DFT results

| Crystal | Symmetry | System | Method | Energy in PBEsol above the mixture of its competing phases [meV per atom] |
|---|---|---|---|---|
| güggenite (MgCu$_{2}$O$_{3}$) | - | compare: mixture | PBEsol against the same mixture relaxed again | 48 |
| ZrSi$_{2}$O$_{6}$ | C2/c | compare: mixture | PBEsol against the same mixture relaxed again | 56 |